Calculated properties

Q: What does r2SCAN meta-GGA give for SnGe$_2$ [C2/m, No. 12]?
A: The mean atomic volume is 27 Å3/atom.

Task: estimate the r²SCAN+rVV10 result for Ge substituting for P in PAsO4 [Pnma] (1 in 8) (remark: doubtful: it includes the strain energy of another functional's geometry).
Answer: substitutional energy 4.6 eV

Q: What does GGA-PBE give for the point defect Ge$_{\mathrm{Ga}}$ in A15 GaMo$_3$ (1-in-8 replacement)?
A: The density of states within about 0.4 eV of the Fermi energy is 0.457 states/eV per atom.

Q: What does r2SCAN meta-GGA give for the point defect Sn$_{\mathrm{Al}}$ in aluminium niobate (AlNbO$_4$) [Pbcn, No. 60] (1-in-8 replacement)?
A: The substitutional energy is 5.7 eV.

Q: What does DFT-LDA give for the (11-20) surface of NiPd [R-3m] (6.6 Å film)?
A: The mean nearest-neighbor separation is 2.455 Å, the vertical distance between the film's topmost and bottommost nuclei is 5.287 Å and the shortest interatomic distance is 2.347 Å.

Task: estimate the DFT-LDA result for the (10-10) surface of MgAl [R-3m] (4.4 Å film).
Answer: work function Φ 3.7 eV

Q: What does DFT-LDA give for ordered BaI$_{1.75}$Cl$_{0.25}$ [Pm, No. 6]?
A: The mean atomic volume is 37 Å3/atom.

Task: estimate the r2SCAN meta-GGA result for the (100) surface of HfTaNbC3 [Imm2] (9.5 Å film).
Answer: density of states within about 0.2 eV of the Fermi energy 0.301 states/eV per atom

Task: estimate the GGA-PBEsol result for a two-dimensional structure of SnGeBi$_2$Sb$_2$Te$_8$.
Answer: computed band gap 0.5 eV

Q: What does SevenNet-0 (machine-learned potential) give for BiCa$_8$Sb$_3$O$_2$ [Amm2, No. 38]?
A: The mean atomic volume is 26 Å3/atom.

Task: estimate the mBJ result for the point defect Ga$_{\mathrm{Ge}}$ in ordered Ge$_{1.5}$Si$_{1.5}$N$_4$ [R3, No. 146] (1-in-6 replacement).
Answer: total spin magnetic moment of the cell 1 Bohr magnetons and maximum atom-resolved spin moment 0.460 Bohr magnetons

Task: estimate the r2SCAN meta-GGA result for Ge3Si5 [Cmm2].
Answer: unit cell dimension a 7.802 Å, cell parameter along the b axis 7.807 Å and unit-cell edge length c 5.517 Å

Q: What does WC give for a (001) thin film of ordered W$_{0.5}$Mo$_{0.5}$ (thickness ≈ 13 Å, indexed as {110} in the underlying cubic cell, Re substituted for the outermost Mo)?
A: The computed band gap is 0.0 eV.

Q: What does PET-OMat-S (machine-learned potential) give for AlIn$_2$ScN$_4$ [Cmmm, No. 65] (remark: doubtful: the cell's symmetry or starting geometry may have kept it from a lower structure)?
A: The formation energy is -0.5 eV atom⁻¹.

Q: What does DFT-LDA give for zinc-blende aluminium arsenide(110) (film thickness 12.2 Å)?
A: The CBM depth below vacuum is 4.6 eV.
When AlAs (zincblende, F-43m) is measured, the electron affinity is 3.5 eV (298 K).

Task: estimate the DFT-LDA result for the point defect F$_{\mathrm{O}}$ (site 1 of 8) in silicon dioxide (SiO$_2$) [P1, No. 1] (1-in-16 replacement) (remark: doubtful: it includes the strain energy of another functional's geometry).
Answer: substitutional energy 3.0 eV